DFT results

When an O vacancy holding one H (charge 0; as H on metal; the missing O was bonded to 1 In, 1 Ga and 1 Zn; nearest metals Ga at 2.1 Å, Zn at 2.2 Å, In at 2.2 Å, Zn at 3.3 Å and Zn at 3.5 Å) in amorphous In-Ga-Zn oxide (In:Ga:Zn = 1:3:6) is calculated with HSE06 (remark: not checked against measurements; a learned potential made the glass; it may ionize in a larger cell), the excess energy over the mean of the next higher and next lower charge states (positive means never the ground state) is 0.59 eV.
We ran HSE06 on an O vacancy holding one H (charge 0; as H on metal; the missing O was bonded to 3 In; nearest metals In at 1.8 Å, In at 2.0 Å, In at 2.2 Å, Zn at 3.1 Å and Zn at 3.3 Å) in a-InGaZnO4 (low density, 4.75 g/cc) (remark: not checked against measurements; a learned potential made the glass; it may ionize in a larger cell) and found that its excess energy over the mean of the next higher and next lower charge states (positive means never the ground state) is 0.57 eV.
We ran HSE06 on an O vacancy holding one H (charge 0; as H on metal; the missing O was bonded to 1 In and 2 Ga; nearest metals Ga at 1.7 Å, In at 2.2 Å, Ga at 2.8 Å, Ga at 2.8 Å and Ga at 3.3 Å) in amorphous In-Ga-Zn-O (In:Ga:Zn = 1:3:2) (remark: not checked against measurements; a learned potential made the glass) and found that its excess energy over the mean of the next higher and next lower charge states (positive means never the ground state) is 1.57 eV.
We ran HSE06 on an O vacancy holding one H (charge 0; as H on metal; the missing O was bonded to 1 Ga and 2 Zn; nearest metals Zn at 1.6 Å, Ga at 1.9 Å, Zn at 1.9 Å, Zn at 3.1 Å and Zn at 3.5 Å) in amorphous GaZnO_x (Ga/Zn = 1/5) (remark: not checked against measurements; a learned potential made the glass; it may ionize in a larger cell) and found that its excess energy over the mean of the next higher and next lower charge states (positive means never the ground state) is 0.56 eV.